Calculated properties

Compound & Symmetry & Case & Functional & Lowest optical-branch frequency at the BZ center (negative for an imaginary mode) [cm^-1] \\
\hline
In4GaP4Sb & Imm2 & at 6 GPa & HSE06 & 30.52 \\